Calculated properties

When a pair made of a N dopant on an O site and a N dopant on an O site in beta-Ga₂O₃ (charge +2, on the O site with 3 Ga at 1.84 to 1.94 Å, atom: O with 4 Ga at 1.91 to 2.07 Å, 3.2 Å from the defect) is calculated with r2SCAN meta-GGA, the ground-state q_Bader(O) is -1.30 e and the Bader charge difference Δq of O (defective minus pristine crystal) is 0.01 e.
We ran r2SCAN on r2SCAN+rVV10 geometries on an O atom (bonded to C, and to Ru of the surface) of intact adsorbed HCOOH on O(2×2)/Ru(0001) surface with hcp-site O at 1/4 ML coverage (coverage 0.99 × 10¹⁴ cm⁻²) and found that its Bader atomic charge q(O) in the electronic ground state is -1.20 e, its Q_Bader of O (final state, incl. core-hole charge) is -0.74 e and its number of electrons gained by the adsorbate on core-hole formation from Bader analysis, which overestimates the charge transfer is 0.58.
When an O atom (in ClMoO2; bonded to Mo, and to 2 Cu of the surface) of reacted MoO2Cl2 (split into ClMoO2 (on Cu) and Cl (on Cu)) on clean Cu(100) (coverage 0.99 × 10¹⁴ cm⁻²) is calculated with r2SCAN on r2SCAN+rVV10 geometries (remark: other products may be lower), the Bader atomic charge q(O) in the electronic ground state is -0.97 e, the Q_Bader of O (final state, incl. core-hole charge) is -0.70 e and the number of electrons gained by the adsorbate on core-hole formation from Bader analysis, which overestimates the charge transfer is 0.87.
When an O atom (in C12H27HfO3; bonded to C and Hf, and to Hf of the surface; one of 2 alike) of the adsorbed product of the step O-H* + Hf(OtBu)4 → O-Hf(OtBu)3* + tBuOH on hydroxylated monoclinic HfO2(-111), with 2.3 terminal OH and 2.3 bridging OH per nm² (coverage 0.76 per nm²) is calculated with r2SCAN on r2SCAN+rVV10 geometries (remark: the product may have lower forms), the Bader atomic charge q(O) in the electronic ground state is -1.23 e, the Q_Bader of O (final state, incl. core-hole charge) is -0.73 e, the number of electrons gained by the adsorbate on core-hole formation from Bader analysis, which overestimates the charge transfer is 0.19 and the range of initial-state O 1s core-level shifts among like atoms (max − min) is 0.16 eV.
We ran r2SCAN meta-GGA on Ga on Zn's site next to Li on Zn's site in wurtzite ZnO (P63mc) (charge 0, atom: O with 1 Ga at 1.84 Å, 2 Zn at 1.98 Å and 1 Li at 2.06 Å, 1.8 Å from the defect) and found that its ground-state q_Bader(O) is -1.30 e and its Bader charge difference Δq of O (defective minus pristine crystal) is -0.03 e.
We ran r2SCAN on r2SCAN+rVV10 geometries on a surface O atom (bonded to Si, and to Si of the adsorbate; 0.8 Å below the adsorbate-free surface's top heavy atom) beside reacted Si2H6 (split into H5Si2 (on O) and H (on Si)) on dried amorphous SiO2, with strained, exposed Si and 1.4 free OH per nm² (coverage 0.69 per nm²) (remark: one small patch, and a learned potential made the glass; the surface is metastable, as it has a lower form; other products may be lower) and found that its Bader atomic charge q(O) in the electronic ground state is -1.63 e and its Q_Bader of O (final state, incl. core-hole charge) is -0.92 e.
When a surface O atom (bonded to Ga, Zn and In; 2.6 Å below the adsorbate-free surface's top heavy atom) beside intact adsorbed RuCp2 on bare a-InGaZnO₄ (coverage 0.86 × 10¹⁴ cm⁻²) is calculated with r2SCAN on r2SCAN+rVV10 geometries (remark: one small patch, and a learned potential made the glass; a bond of the surface opens), the Bader atomic charge q(O) in the electronic ground state is -1.26 e and the Q_Bader of O (final state, incl. core-hole charge) is -0.78 e.
When Mg on Ti's site in anatase TiO2 (I41/amd) (charge 0) is calculated with r2SCAN meta-GGA (remark: metastable, as the same atoms form a lower defect), the Bader charge of one O atom 1.9 Å from the defect center is -1.18 e, the average Bader charge of 3 O atoms 2.0 Å from the defect center is -1.19 e, the Bader charge of one O atom 2.1 Å from the defect center is -1.19 e, the Bader charge of one O atom 2.5 Å from the defect center is -0.66 e, the average Bader charge of 3 Ti atoms 3.0 Å from the defect center is 2.32 e and the Bader charge of one Ti atom 3.2 Å from the defect center is 2.28 e.